When the reaction MoCpN(CO)2* → MoCpN(CO)* + CO* on Mo(110) is calculated with r²SCAN+rVV10//rev-vdW-DF2 (remark: the same calculation in rev-vdW-DF2 missed its lab check), the activation barrier relative to the adsorbed reactant is 1.08 eV.
When the elementary step *SiH → *H + *Si on Ir(111) is calculated with r²SCAN+rVV10//rev-vdW-DF2 (remark: the same calculation in rev-vdW-DF2 missed its lab check; the saddle is mainly another motion than the bond's breaking), the activation barrier relative to the adsorbed reactant is 0.75 eV.
When the reaction Ru(Me-amd)(CO)* → Ru(Me-amd)* + CO* on Ru(10-15) (Me-amd: N,N'-dimethylacetamidinate) is calculated with RPBE//rev-vdW-DF2 (remark: the top lies below the separated reactants or products), the activation barrier relative to the adsorbed reactant is 0.09 eV.
We ran optB88-vdW//rev-vdW-DF2 on the reaction CH3CH(C)NCHCNCCH2* → CH3CH(C)NCHCNCCH* + H* on Ni(111) (remark: the same calculation in rev-vdW-DF2 missed its lab check; close to its periodic image, so may depend on the cell's size) and found that its activation barrier relative to the adsorbed reactant is 0.66 eV.
We ran optB88-vdW//rev-vdW-DF2 on bond cleavage in adsorbed SiIN(C(CH<sub>3</sub>)(NCH(CH<sub>3</sub>)<sub>2</sub>))(CH(CH<sub>3</sub>)<sub>2</sub>) yielding the adsorbates SiN(C(CH<sub>3</sub>)(NCH(CH<sub>3</sub>)<sub>2</sub>))(CH(CH<sub>3</sub>)<sub>2</sub>) and I on NiSi(111) with mixed Ni/Si termination (remark: the same calculation in rev-vdW-DF2 missed its lab check; the surface itself rearranges; the saddle has no imaginary mode on a rigid slab) and found that its activation barrier relative to the adsorbed reactant is 0.10 eV.
We ran RPBE//rev-vdW-DF2 on the reaction SiIOC(CH3)(CHC(CH3)(O))* → acac* + SiI* on Si-terminated PtSi(011) (axes b < a < c) (acac: acetylacetonate) (remark: a much lower path may exist) and found that its activation barrier relative to the adsorbed reactant is 1.51 eV.
When surface decomposition of SiHCl<sub>2</sub>* to SiCl<sub>2</sub>* + H* on the Si termination of NbSi<sub>2</sub>(10-12) is calculated with r²SCAN+rVV10//rev-vdW-DF2 (remark: the same calculation in rev-vdW-DF2 missed its lab check), the activation barrier relative to the adsorbed reactant is 0.41 eV.
We ran optB88-vdW//rev-vdW-DF2 on the reaction NHN* → NH* + N* on W(110) (remark: the same calculation in rev-vdW-DF2 missed its lab check) and found that its activation barrier relative to the adsorbed reactant is 0.15 eV.
We ran r²SCAN+rVV10//rev-vdW-DF2 on the cyclo[CH<sub>2</sub>CH<sub>2</sub>CH<sub>2</sub>CHCH](a) → cyclo[CH<sub>2</sub>CH<sub>2</sub>CHCHCH](a) + H(a) step on a NiSi<sub>2</sub>(111) slab with Si termination (remark: the same calculation in rev-vdW-DF2 missed its lab check) and found that its activation barrier relative to the adsorbed reactant is 1.03 eV and its E<sub>a</sub>,app (from the gas-phase reactant) is -0.36 eV.
When SiICH3(ads) → SiCH3(ads) + I(ads) on Si-terminated C54-phase TiSi2(111) is calculated with r²SCAN+rVV10//rev-vdW-DF2 (remark: the same calculation in rev-vdW-DF2 missed its lab check), the activation barrier relative to the adsorbed reactant is 0.38 eV.
We ran RPBE//rev-vdW-DF2 on the surface reaction H<sub>2</sub>_ads → 2 H_ads at the Al/Ir-terminated (110) surface of IrAl (remark: it probably has a faster way to split; the saddle is mainly another motion than the bond's breaking) and found that its activation barrier relative to the adsorbed reactant is 0.21 eV and its E<sub>a</sub>,app (from the gas-phase reactant) is 0.22 eV.
When the reaction CH3C(CH)NCCH* → CH3C(C)NCCH* + H* on Co/Si-terminated CoSi(100) is calculated with optB88-vdW//rev-vdW-DF2 (remark: the same calculation in rev-vdW-DF2 missed its lab check), the activation barrier relative to the adsorbed reactant is 1.36 eV.